Simulation summary

Compound; Space group; Method; Remark; Result; measured
B-Nb2O5; C2/c; Boltzmann equation in r2SCAN; -; "fraction of the phonon thermal conductivity carried by interband tunneling at room temperature (r2SCAN BTE) 7.00 %; maximum-to-minimum directional phonon thermal conductivity ratio at room temperature from the r²SCAN functional 1.5; smallest principal value of the lattice thermal conductivity tensor at room temperature calculated with the r²SCAN functional 5.61 W/m-K; average frequency-normalised phonon broadening at room temperature at the r2SCAN level 2.1 %; mean κ_lat at room temperature obtained by solving the phonon Boltzmann equation with r2SCAN force constants 7.06 W/m-K"; Nb2O5 (amorphous): thermal conductivity = 1.1 W/(m K) (film, 298 K, after heating to 500 C, picosecond thermoreflectance)
CaMgSn3O8; P63mc; DFT-r2SCAN; -; magnetization M 0.0 μB/atom; -
chalcopyrite CuGaS2; I-42d; r2SCAN+rVV10; -; magnetization M 0.0 μB/atom; -
(011)-oriented monoclinic ordered BiBr2.5Cl0.5 surface; Pm; r2SCAN+rVV10; -; surface energy γ 0.2 J m⁻²; -
(110)-oriented orthorhombic AuP3Si2 surface; Cmc21; DFT-r2SCAN; -; surface energy γ 0.4 J m⁻²; -
hexagonal ScZrTiB6 (scandium zirconium titanium boride); P-6m2; DFT-r2SCAN; -; "density 4.77 g/cc; energy above the convex hull of competing phases 23 meV/atom; crystal binding energy relative to isolated atoms 6.74 eV/atom; density of states at the Fermi level 0.18 per eV per atom"; -
RhIrSe3; R-3; r2SCAN+rVV10; -; energy above the convex hull of competing phases 30 meV/atom; -
orthorhombic Au2PtSbSc3Si2; Imm2; DFT-r2SCAN; -; magnetization M 0.0 μB/atom; -
tetragonal YPd2Au intermetallic; P4/mmm; r2SCAN+rVV10; -; bulk modulus B0 143 GPa; -
TiTaTc2; Fm-3m; DFT-r2SCAN; -; calculated band-gap energy 0.0 eV; -
hexagonal HgNbS2 (mercury niobium sulfide); P63/mmc; rev-vdW-DF2; with spin-orbit coupling; energy above the convex hull of competing phases 33 meV/atom; -
trigonal AlN3OSiW; P3m1; DFT-r2SCAN; -; "sliding barrier ΔE_slide 4.78 meV/Å^2; energy barrier for interlayer sliding at the more resistant gap if two exist 4.78 meV/Å^2"; -